At the r²SCAN+U level, Y2Cr3O12 (yttrium chromate(VI)) [C222] shows a formation enthalpy of -2.33 eV/atom.

According to GGA-PBE, Hf2Co [I4/mcm] has a formation enthalpy of -0.29 eV/atom.